First-principles data

amorphous In-Ga oxide (In:Ga = 1:2), Ga atom (bonded to 5 O; 3.49 Å from the defect) at an O vacancy holding one H (charge +1; as H on metal; the missing O was bonded to 3 Ga; nearest metals Ga at 1.6 Å, Ga at 2.8 Å, Ga at 2.9 Å, In at 3.1 Å and Ga at 3.5 Å)
functional: r2SCAN meta-GGA
remark: such values missed their lab check; a learned potential made the glass
quadrupole coupling C_Q of ⁷¹Ga: 17.4 MHz
field-gradient asymmetry η: 0.59

C-type Y$_2$O$_3$, oxygen self-interstitial next to a zirconium-on-yttrium substitution (O$_{\mathrm{i}}$–Zr$_{\mathrm{Y}}$), charge -1, C1 symmetry, local vibrational mode: the 3rd highest of 3, mostly of atoms other than the defect's O
functional: RPBE at r²SCAN's lattice
remark: its lab check passed, but had no case like this; may lie within the host's longitudinal optical band
harmonic wavenumber: 619 cm-1

Ge(100)(2×1) with 0.5 ML OH and 0.5 ML H paired on each dimer, with OH confined to one side of the row, F atom (in F5W; bonded to W; accepting an H bond from O; one of 4 alike) of the adsorbed product of the step O-H* + WF6 → O-WF5* + HF, at a coverage of 0.78/nm²
functional: r²SCAN ΔSCF on r²SCAN+rVV10 geometries
remark: not checked against measurements; the product may have lower forms; less sure, as electrons probably drifted into a level that the hole pulls down
core-level F 1s binding-energy shift (relative to F bonded to W in gaseous WF6): -3.14 eV
final-state (screening) part of the F 1s shift (relative to F bonded to W in gaseous WF6): -1.82 eV

Ga vacancy near the SiO$_2$/GaN(1-100) interface, 4.3 Å into the GaN from interface 2, at a site bonded to 4 N, Fermi level at the VBM of GaN, against α-Ga
functional: HSE06 hybrid DFT
remark: one site in one model; the defect moves or rebonds away from this site; not converged with the cell's size; a hybrid's energy for a metal is a doubtful reference; not checked against measurements
formation energy (charge +4): 4.84 eV
formation energy (charge +3): 4.81 eV
formation energy (charge +2): 5.95 eV

alpha-Al2O3 in R-3c, P on Al's site, charge -1, C3 symmetry
functional: r2SCAN meta-GGA
mean distance from P to 3 O neighbours (for the defect's P): 1.897 Å
net spin moment: 1 μB

Pd(111) slab with a single Rh-for-Pd substitution at 4.5 Å depth
functional: BEEF-vdW on rescaled rev-vdW-DF2 geometries
remark: the same calculation in rev-vdW-DF2 missed its lab check on pure metals
substitution energy (Rh taken from solid Rh, Pd returned to solid Pd): 0.29 eV

undercoordinated As with two Ga neighbours and one As neighbour near the Al$_2$O$_3$/GaAs(001) interface with an As-terminated GaAs, 1.6 Å into the GaAs from interface 2, the lower As-terminated (001) face of GaAs against Al2O3, total charge +1, reaction: As-H + H in a bond of the channel → bare As + H2
functional: r²SCAN + transition-state theory with a kT/h prefactor
remark: one path at one site in one model; a route with other bond changes is lower; the bonds that change differ from those named; an end point may not be fully relaxed; the path dips below its end; not checked against measurements
log10 of the zero-point-corrected reverse rate per second (at 125 °C): 5.2
log10 of the zero-point-corrected reverse rate per second (at 400 °C): 8.6

2H-AlN, zirconium-on-aluminum substitution next to a zirconium-on-aluminum substitution (Zr$_{\mathrm{Al}}$–Zr$_{\mathrm{Al}}$), charge -1, spin 1/2, about Cs symmetry, nucleus: N with 3 Al at 1.87 to 1.88 Å and 2 Zr at 2.17 to 2.62 Å, 2.62 Å from the atom with the most spin
functional: HSE06 hybrid DFT
principal ¹⁴N hyperfine value (smallest in size): 1.64 MHz
principal ¹⁴N hyperfine value (middle in size): -2.62 MHz
principal ¹⁴N hyperfine value (largest in size): -3.08 MHz
core-polarization part of the isotropic ¹⁴N hyperfine coupling: -1.07 MHz

gaseous WF5(OtBu), name: (tert-butoxo)pentafluorotungsten
functional: binary-encounter-Bethe (BEB) theory on G0W0 levels//ωB97X-D3(BJ)
remark: not checked against measurements
electron-impact ionization rate coefficient (Maxwellian electrons, kT = 2 eV): 1.1e-16 m³/s
electron-impact ionization rate coefficient (Maxwellian electrons, kT = 3 eV): 1.6e-15 m³/s
electron-impact ionization rate coefficient (Maxwellian electrons, kT = 5 eV): 1.5e-14 m³/s
electron-impact ionization rate coefficient (Maxwellian electrons, kT = 10 eV): 1.1e-13 m³/s

reaction Ni(Me-amd)* → Ni* + Me-amd* on Al-terminated Ni2Al3(10-11), Me-amd: N,N'-dimethylacetamidinate
functional: optB88-vdW//rev-vdW-DF2
remark: the same calculation in rev-vdW-DF2 missed its lab check
activation barrier from the adsorbed reactant: 0.55 eV

hydroxylated wurtzite ZnO(0001), with 5.6 bridging OH per nm², reaction OH* + H2S → SH* + H2O (surface group's replacement), 1.08 nm² cell
functional: RPBE//r²SCAN+rVV10
remark: not checked against measurements; the polar slab has an unscreened field
adsorption energy before reaction (negative if bound): 0.21 eV
reaction energy (from the separated reactants to the separated products, at the best site found): -0.64 eV

amorphous InGaZnO_x (In/Ga/Zn molar ratio 4/1/1), O atom (bonded to 3 In and 1 Zn; 3.31 Å from the defect) at an O vacancy (charge +2; the missing O was bonded to 2 In and 1 Ga; nearest metals In at 2.5 Å, Ga at 2.6 Å, In at 2.6 Å, In at 3.2 Å and In at 3.5 Å)
functional: HSE06 on r²SCAN geometries
remark: such values missed their lab check; a learned potential made the glass; the sign means little, as η is near 1
quadrupole coupling C_Q of ¹⁷O: 3.45 MHz

amorphous InGaZnO_x (In/Ga/Zn molar ratio 2/3/1), O atom (bonded to 3 Ga at 1.86 to 1.89 Å), pristine structure from quench run 5
functional: LAK on r²SCAN geometries
remark: such values missed their lab check; a learned potential made the glass
quadrupole coupling C_Q of ¹⁷O: 4.14 MHz

1 ML Ge/Si(001)-2×1, otherwise H-covered, band of the wag of SiH2 bonded to two Ge (one mode per cell) at the reacting site before the step SiH2* → Si* + H2(g) (bridging the two atoms of one dimer (Ge and Ge)), 2.4 nm² surface cell
functional: DFT (PBEsol)
harmonic wavenumber: 548 cm-1

gaseous GaCl(PH3), name: chloro(phosphine)gallium
functional: G0W0@ωB97X-D3(BJ)//ωB97X-D3(BJ)
binding energy of occupied level 1 (counted from the highest, with levels of like energy grouped): 9.1 eV

Ta(CO)2 adsorbed on N-terminated ε-TaN(10-11)
functional: rev-vdW-DF2
shortest bond from adsorbate Ta to surface N: 1.99 Å
shortest bond from adsorbate Ta to surface Ta: 2.77 Å
shortest bond from adsorbate C to surface Ta: 2.20 Å
shortest bond from adsorbate O to surface Ta: 2.05 Å
longest Ta-C bond length within the adsorbate: 2.14 Å
longest C-O bond length within the adsorbate: 1.35 Å